## RaLa2ZnO5 in #140
r²SCAN results
distance between the nearest zinc and oxygen atoms: 1.97 Å
distance between the nearest lanthanum and oxygen atoms: 2.36 Å
distance between the nearest radium and oxygen atoms: 2.92 Å

## Y4InGe3 in #25
r²SCAN results
second-order elastic constant C44: 49.3 GPa
second-order elastic constant C55: 35.8 GPa
second-order elastic constant C66: 84.6 GPa

## Ba2BiInSe5 in Cmc21
r2SCAN+rVV10 results
energy spacing of the two uppermost valence bands: 0.31 eV

## CaCoZnGa2 in P4/mmm
r2SCAN with spin–orbit coupling results
orbital moment of Co for c-axis magnetisation: 0.038 Bohr magnetons
orbital moment per Co atom (M ∥ a): 0.034 Bohr magnetons

## KNaMoBr6 in #163
r2SCAN+U+rVV10 results
size of the Na NMR quadrupolar coupling CQ: 0.609 MHz
highest-frequency Na NQR line: 0.305 MHz
EFG tensor eigenvalue Vzz for Mo: 14.3 ×10²¹ V/m²
Mo quadrupolar asymmetry parameter ηQ: 0.00
size of the Mo NMR quadrupolar coupling CQ: 7.61 MHz
highest-frequency Mo NQR line: 2.28 MHz

## Sr7Mn4O12 in #14
r2SCAN+U results
energy separation to the next valence band of the same spin: 0.29 eV

## GeNb2O6 in C2/c
HSE06 results
calculated bandgap: 2.7 eV

## NaBiPd2F8 in #97
r²SCAN results
ΔE_hull: 16 meV/atom
cohesive energy Ec: 3.62 eV per atom
density ρ: 6.00 g/cc
energy of formation including the spin-orbit interaction: -2.023 eV per atom